First-principles data

At the r2SCAN level, Zr$_4$Zn$_2$ON (#38) shows an aggregate shear-wave velocity V$_S$ of 3.473 km/s and a Debye temperature (elastic) of 461.0 K. According to r2SCAN, Hf$_4$Zr$_2$GaBi$_2$ (#38) has an aggregate shear-wave velocity V$_S$ of 2.255 km/s and a Debye temperature (elastic) of 266.1 K. At the HSE06 level, Mg$_3$ZnGa$_2$P$_2$N$_8$ (#1) shows an aggregate shear-wave velocity V$_S$ of 4.745 km/s and a Debye temperature (elastic) of 709.9 K. At the PET-OMAD-S (machine-learned potential) level, Ta$_3$Ir$_2$PdGaAlIn (#6) shows an aggregate shear-wave velocity V$_S$ of 2.443 km/s and a Debye temperature (elastic) of 323.8 K. According to PBEsol, Sc$_2$Mn$_2$CSi$_2$ (#139) has an aggregate shear-wave velocity V$_S$ of 4.673 km/s and a Debye temperature (elastic) of 646.7 K. At the r2SCAN level, LaPtNi$_2$Pd$_2$ (#65) shows an aggregate shear-wave velocity V$_S$ of 2.398 km/s and a Debye temperature (elastic) of 312.5 K. According to MACE-MPA-0 (machine-learned potential), CaCu$_3$Si$_3$GeO$_{12}$ (#148) has an aggregate shear-wave velocity V$_S$ of 5.129 km/s and a Debye temperature (elastic) of 814.1 K. At the r2SCAN level, MgYPd$_5$AsP (#99) shows an aggregate shear-wave velocity V$_S$ of 2.284 km/s and a Debye temperature (elastic) of 301.2 K. According to SevenNet-0 (machine-learned potential), TiAlO₃ (Pnma) has an aggregate shear-wave velocity V$_S$ of 4.480 km/s and a Debye temperature (elastic) of 710.9 K. According to MACE-MPA-0 (machine-learned potential), Zr3Ti2Al3 (C2) has an aggregate shear-wave velocity V$_S$ of 3.120 km/s and a Debye temperature (elastic) of 390.3 K. According to r2SCAN, Cu4InSn2Bi (Pmm2) has an aggregate shear-wave velocity V$_S$ of 2.005 km/s and a Debye temperature (elastic) of 249.5 K. According to PBEsol, CoPt$_8$ (#139) has an aggregate shear-wave velocity V$_S$ of 2.148 km/s and a Debye temperature (elastic) of 293.9 K. According to PBEsol, Hf$_2$TiGa$_2$ (#127) has an aggregate shear-wave velocity V$_S$ of 2.856 km/s and a Debye temperature (elastic) of 360.4 K. According to PBEsol, Al$_2$InSb$_3$ (#36) has an aggregate shear-wave velocity V$_S$ of 2.311 km/s and a Debye temperature (elastic) of 244.4 K. According to PET-OMat-S (machine-learned potential), Li6P2Te3Se5 (P1) has an aggregate shear-wave velocity V$_S$ of 1.621 km/s and a Debye temperature (elastic) of 182.3 K. According to MACE-MPA-0 (machine-learned potential), Sc$_6$Zr$_3$S$_2$O (#12) has an aggregate shear-wave velocity V$_S$ of 2.624 km/s and a Debye temperature (elastic) of 321.5 K.